r²SCAN gives orthorhombic Al2Zn3Sr3 (Cmcm) a width of the hyperbolic region of 0.00 eV and a mean imaginary part of the interband dielectric function from 800 to 2500 nm of 32. r²SCAN predicts that tetragonal SrK2GeO4 (I-4) has a Bader partial charge averaged over K sites of 0.84 e, a Bader partial charge averaged over Sr sites of 1.59 e, a Bader partial charge averaged over Ge sites of 2.38 e and a Bader partial charge averaged over O sites of -1.41 e. r²SCAN gives tetragonal Pd4MnSr2Ge3 (P-4m2) a Fermi-level DOS projected onto Sr 4d orbitals (per eV per Sr atom) of 0.39, a Fermi-level DOS projected onto Mn 3d orbitals (per eV per Mn atom) of 0.20, a Fermi-level DOS projected onto Pd 4d orbitals (per eV per Pd atom) of 0.25, a Fermi-level DOS projected onto Ge 4s orbitals (per eV per Ge atom) of 0.036 and a Fermi-level DOS projected onto Ge 4p orbitals (per eV per Ge atom) of 0.61. r²SCAN gives tetragonal Ir9CrW2 (P4/mmm) a μ_0M of 0.18 T and a spin polarization at the Fermi level of 42 %. r²SCAN predicts that monoclinic ZnRhLa2 (P2/m) has a distance between the nearest lanthanum and rhodium atoms of 2.84 Å and a distance between the nearest lanthanum and zinc atoms of 3.23 Å. r²SCAN gives tetragonal Ag4RhY5 (P4/mmm) an ε_2 at 3 eV excluding the intraband (Drude) term of 6.5 and an ε_2 at 5 eV excluding the intraband (Drude) term of 7.2. r²SCAN+U+rVV10 predicts that monoclinic CoTlCsBr4 (P2_1/m) has a mean Co spin moment together with the spin it induces in its surroundings of 3 μB. r²SCAN gives cubic PdCd6O8 (Fm-3m) a Bader partial charge averaged over Cd sites of 1.27 e, a Bader partial charge averaged over Pd sites of 1.44 e and a Bader partial charge averaged over O sites of -1.14 e.